{"formula": "tetragonal ZnPd4Ti4(001) surface", "sg": "I4/mmm", "case": "5.7-Å-thick slab", "xc": "HSE06 hybrid DFT", "density of states within about 0.2 eV of the Fermi level [states/eV per atom]": 0.489}